Calculated properties

When In<sub>8</sub>Ga<sub>2</sub>Bi (C2/m) is calculated with r²SCAN, the zz component of the Ga electric-field-gradient tensor in its principal axis system is 3.34 ×10²¹ V/m², the (V<sub>xx</sub> − V<sub>yy</sub>)/V<sub>zz</sub> at the Ga site is 0.22, the absolute value of the nuclear quadrupole coupling constant of gallium is 13.8 MHz, the maximum gallium nuclear quadrupole resonance (NQR) frequency is 6.96 MHz, the zz component of the Bi electric-field-gradient tensor in its principal axis system is 12.5 ×10²¹ V/m² and the (V<sub>xx</sub> − V<sub>yy</sub>)/V<sub>zz</sub> at the Bi site is 0.88. When Tl3Sc3NpSe8 (R-3m) is calculated with r2SCAN+rVV10, the zz component of the Tl electric-field-gradient tensor in its principal axis system is -7.21 ×10²¹ V/m², the (V<sub>xx</sub> − V<sub>yy</sub>)/V<sub>zz</sub> at the Tl site is 0.14, the zz component of the Sc electric-field-gradient tensor in its principal axis system is -0.21 ×10²¹ V/m², the (V<sub>xx</sub> − V<sub>yy</sub>)/V<sub>zz</sub> at the Sc site is 0.43, the absolute value of the nuclear quadrupole coupling constant of scandium is 1.11 MHz and the maximum scandium nuclear quadrupole resonance (NQR) frequency is 0.233 MHz. We ran r²SCAN on NdCuAl (P-62m) and found that its zz component of the Al electric-field-gradient tensor in its principal axis system is 0.63 ×10²¹ V/m², its (V<sub>xx</sub> − V<sub>yy</sub>)/V<sub>zz</sub> at the Al site is 0.28, its absolute value of the nuclear quadrupole coupling constant of aluminum is 2.22 MHz and its maximum aluminum nuclear quadrupole resonance (NQR) frequency is 0.656 MHz. We ran r²SCAN on V<sub>4</sub>InGeN<sub>2</sub> (P-6m2) and found that its zz component of the In electric-field-gradient tensor in its principal axis system is -23.1 ×10²¹ V/m², its (V<sub>xx</sub> − V<sub>yy</sub>)/V<sub>zz</sub> at the In site is 0.00, its absolute value of the nuclear quadrupole coupling constant of indium is 431 MHz, its maximum indium nuclear quadrupole resonance (NQR) frequency is 71.8 MHz, its zz component of the Ge electric-field-gradient tensor in its principal axis system is -19.7 ×10²¹ V/m² and its (V<sub>xx</sub> − V<sub>yy</sub>)/V<sub>zz</sub> at the Ge site is 0.00. When Sr2Ag3InGa4 (P-4m2) is calculated with r²SCAN, the zz component of the Sr electric-field-gradient tensor in its principal axis system is 2.49 ×10²¹ V/m², the (V<sub>xx</sub> − V<sub>yy</sub>)/V<sub>zz</sub> at the Sr site is 0.36, the absolute value of the nuclear quadrupole coupling constant of strontium is 18.3 MHz, the maximum strontium nuclear quadrupole resonance (NQR) frequency is 3.02 MHz, the zz component of the In electric-field-gradient tensor in its principal axis system is -4.93 ×10²¹ V/m² and the (V<sub>xx</sub> − V<sub>yy</sub>)/V<sub>zz</sub> at the In site is 0.00. When LaBi<sub>3</sub>Mn<sub>8</sub>O<sub>20</sub> (Pm) is calculated with r2SCAN+U, the zz component of the La electric-field-gradient tensor in its principal axis system is 11.2 ×10²¹ V/m², the (V<sub>xx</sub> − V<sub>yy</sub>)/V<sub>zz</sub> at the La site is 0.20, the absolute value of the nuclear quadrupole coupling constant of lanthanum is 55.7 MHz and the maximum lanthanum nuclear quadrupole resonance (NQR) frequency is 11.9 MHz. When LiUI4 (C2/m) is calculated with r2SCAN+rVV10, the zz component of the Li electric-field-gradient tensor in its principal axis system is 0.048 ×10²¹ V/m², the (V<sub>xx</sub> − V<sub>yy</sub>)/V<sub>zz</sub> at the Li site is 0.26, the absolute value of the nuclear quadrupole coupling constant of lithium is 0.046 MHz and the maximum lithium nuclear quadrupole resonance (NQR) frequency is 0.023 MHz. When Sc<sub>4</sub>Co<sub>2</sub>RhGa (R-3m) is calculated with r²SCAN, the zz component of the Co electric-field-gradient tensor in its principal axis system is -0.69 ×10²¹ V/m², the (V<sub>xx</sub> − V<sub>yy</sub>)/V<sub>zz</sub> at the Co site is 0.00, the absolute value of the nuclear quadrupole coupling constant of cobalt is 6.98 MHz, the maximum cobalt nuclear quadrupole resonance (NQR) frequency is 1.50 MHz, the zz component of the Rh electric-field-gradient tensor in its principal axis system is 1.64 ×10²¹ V/m² and the (V<sub>xx</sub> − V<sub>yy</sub>)/V<sub>zz</sub> at the Rh site is 0.00. When Na3Bi2MnS6 (C2/m) is calculated with r²SCAN, the zz component of the Bi electric-field-gradient tensor in its principal axis system is -4.23 ×10²¹ V/m², the (V<sub>xx</sub> − V<sub>yy</sub>)/V<sub>zz</sub> at the Bi site is 0.44, the absolute value of the nuclear quadrupole coupling constant of bismuth is 43.2 MHz, the maximum bismuth nuclear quadrupole resonance (NQR) frequency is 7.08 MHz, the zz component of the Mn electric-field-gradient tensor in its principal axis system is 3.14 ×10²¹ V/m² and the (V<sub>xx</sub> − V<sub>yy</sub>)/V<sub>zz</sub> at the Mn site is 0.00. When TaRhPt2 (Amm2) is calculated with r²SCAN, the zz component of the Rh electric-field-gradient tensor in its principal axis system is 3.95 ×10²¹ V/m² and the (V<sub>xx</sub> − V<sub>yy</sub>)/V<sub>zz</sub> at the Rh site is 0.20. When Ce<sub>2</sub>HfNbN<sub>5</sub> (Cmc2<sub>1</sub>) is calculated with r²SCAN, the zz component of the Hf electric-field-gradient tensor in its principal axis system is 10.5 ×10²¹ V/m², the (V<sub>xx</sub> − V<sub>yy</sub>)/V<sub>zz</sub> at the Hf site is 0.58, the absolute value of the nuclear quadrupole coupling constant of hafnium is 853 MHz, the maximum hafnium nuclear quadrupole resonance (NQR) frequency is 176 MHz, the zz component of the Nb electric-field-gradient tensor in its principal axis system is 5.77 ×10²¹ V/m² and the (V<sub>xx</sub> − V<sub>yy</sub>)/V<sub>zz</sub> at the Nb site is 0.48. When Pd4P (I41/a) is calculated with r²SCAN, the zz component of the P electric-field-gradient tensor in its principal axis system is 0.73 ×10²¹ V/m² and the (V<sub>xx</sub> − V<sub>yy</sub>)/V<sub>zz</sub> at the P site is 0.00. When Ge<sub>2</sub>As<sub>2</sub>Te<sub>5</sub> (P-3m1) is calculated with r2SCAN+rVV10, the zz component of the Ge electric-field-gradient tensor in its principal axis system is 0.54 ×10²¹ V/m², the (V<sub>xx</sub> − V<sub>yy</sub>)/V<sub>zz</sub> at the Ge site is 0.00, the absolute value of the nuclear quadrupole coupling constant of germanium is 2.55 MHz, the maximum germanium nuclear quadrupole resonance (NQR) frequency is 0.425 MHz, the zz component of the As electric-field-gradient tensor in its principal axis system is -0.30 ×10²¹ V/m² and the (V<sub>xx</sub> − V<sub>yy</sub>)/V<sub>zz</sub> at the As site is 0.00. When ordered Cd<sub>0.75</sub>Zn<sub>0.25</sub>Te (P-43m) is calculated with r2SCAN+rVV10, the zz component of the Cd electric-field-gradient tensor in its principal axis system is 2.36 ×10²¹ V/m², the (V<sub>xx</sub> − V<sub>yy</sub>)/V<sub>zz</sub> at the Cd site is 0.00, the zz component of the Zn electric-field-gradient tensor in its principal axis system is 0.00 ×10²¹ V/m², the zz component of the Te electric-field-gradient tensor in its principal axis system is 4.13 ×10²¹ V/m² and the (V<sub>xx</sub> − V<sub>yy</sub>)/V<sub>zz</sub> at the Te site is 0.00. When CrCoRu<sub>2</sub> (P4/mmm) is calculated with r²SCAN, the zz component of the Cr electric-field-gradient tensor in its principal axis system is -0.08 ×10²¹ V/m², the (V<sub>xx</sub> − V<sub>yy</sub>)/V<sub>zz</sub> at the Cr site is 0.00, the absolute value of the nuclear quadrupole coupling constant of chromium is 0.303 MHz, the maximum chromium nuclear quadrupole resonance (NQR) frequency is 0.152 MHz, the zz component of the Co electric-field-gradient tensor in its principal axis system is 2.41 ×10²¹ V/m² and the (V<sub>xx</sub> − V<sub>yy</sub>)/V<sub>zz</sub> at the Co site is 0.00. When Sc<sub>4</sub>SiCBi (Cmcm) is calculated with r²SCAN, the zz component of the Si electric-field-gradient tensor in its principal axis system is -1.60 ×10²¹ V/m², the (V<sub>xx</sub> − V<sub>yy</sub>)/V<sub>zz</sub> at the Si site is 0.04, the zz component of the C electric-field-gradient tensor in its principal axis system is 0.59 ×10²¹ V/m², the (V<sub>xx</sub> − V<sub>yy</sub>)/V<sub>zz</sub> at the C site is 0.07, the zz component of the Bi electric-field-gradient tensor in its principal axis system is -14.6 ×10²¹ V/m² and the (V<sub>xx</sub> − V<sub>yy</sub>)/V<sub>zz</sub> at the Bi site is 0.28.